Calculated properties

Within HSE06 on r2SCAN geometries, an O atom (bonded to 4 Ga; 3.25 Å from the defect) at an O vacancy holding one H (charge +1; as H on metal; the missing O was bonded to 1 In and 2 Ga; nearest metals Ga at 1.9 Å, In at 2.2 Å, Ga at 2.3 Å, Ga at 3.1 Å and Ga at 3.7 Å) in amorphous indium gallium oxide with an atomic In:Ga ratio of 1:2 (remark: such values missed their lab check; a learned potential made the glass) is found to have a ¹⁷O QCC (C_Q) of 2.87 MHz.

Within HISS + one-dimensional multiphonon theory with HSE06 coupling, a Zn–vacancy defect pair (ZnAl–VN) in wurtzite AlN (μ_tot(q = +2) = 0 μB, μ_tot(q = +1) = 1 μB) (remark: such values missed their lab check badly, and real capture can be far faster) is found to have a direct multiphonon hole capture cross-section at 300 K, charge state +1 of 2e-19 cm².

Within r2SCAN, Mo-doped Zn2SnO4 (P4122), 12.5% Mo_Sn, 1.5×10²¹ cm⁻³ (regularly spaced neutral dopants, constrained to the pristine r2SCAN cell, no SO coupling) (remark: not checked against measurements) is found to have a mean energy of the majority-spin Mo d level in the conduction band relative to the VBM of 2.73 eV, a bottom of the majority-spin Mo d level in the conduction band, above the valence band edge of 2.68 eV, an E_top(majority-spin Mo d, CB) − E_VBM of 2.77 eV, a filling of the majority-spin Mo d level in the conduction band of 0.0 % and a fraction on Mo of the Mo d level in the majority-spin conduction band of 75 %.

Within HSE06, a P–vacancy defect pair (PGe–VSi) in zincblende GeSi (ordered compound, not a random alloy, M_tot(q = -1) = 2 μB, M_tot(q = -2) = 1 μB) (remark: the spin is unsure; such barriers missed their lab check, and real ones can be far lower) is found to have a nonradiative electron capture barrier in the Marcus approximation, charge state -1 before capture of 0.01 eV and a Marcus barrier for hole capture in charge state -2 of 0.77 eV.

The H-N pair (interstitial H and interstitial N) in Ru (No. 194) (supercell: 96 sites, separation: 5.06 Å, shared host neighbors: none, Ru neighbors: 6 for H, 6 for N) was studied in r2SCAN, where its excess relaxation volume of the pair over the two separated defects combined equals 0.0 Å^3, its maximum host-atom displacement equals 0.12 Å, its H Bader charge equals -0.20 e, its shortest hydrogen-ruthenium distance equals 1.92 Å, its N Bader charge equals -1.09 e and its shortest nitrogen-ruthenium distance equals 2.01 Å.

Within PBEsol ΔSCF on HSE06 geometries, a Si atom (bonded to 2 Si at 2.36 Å and 1 Ge at 2.47 Å; 2.1 Å from the defect's centre; 0.7 Å into the Si from the interface) at a Ge vacancy (charge -1; spin moment 1 μB; 0.7 Å into the Si0.5Ge0.5 from the interface) in a stack of pseudomorphic Si0.5Ge0.5 on Si(001) (remark: atoms' shifts narrowly missed their lab check; one small model of the interface; the mean of any spin-split line; includes a wider rearrangement of the stack; atoms move off their sites; the frozen core made Si's shifts 12% too large in test molecules) is found to have a change in the same atom's Si 2p binding energy on introducing the defect of -0.77 eV.

monoclinic ZrO2, space group P21/c, with Ga on 9.38% and V on 9.38% of cation sites (zero external stress, random alloy modelled by one Zr26Ga3V3O64 SQS) was studied in r2SCAN (remark: not checked against measurements), where its shortest lattice parameter of the pseudocubic cell equals 5.106 Å, its median of the three pseudocubic lattice parameters equals 5.113 Å and its longest pseudocubic lattice parameter equals 5.382 Å.

The band of the bend of OH bonded to two Zn (one mode per cell) at the reacting site before the step O-H* + WF6 → O-WF5* + HF on OH-terminated amorphous InGaZnO4 (6.9 OH nm⁻²) (1.2 nm² per periodic cell) was studied in PBEsol (remark: not checked against measurements; one small patch, and a learned potential made the glass), where its integrated IR absorption intensity per cell, polarised along the surface normal equals 0.6 km/mol.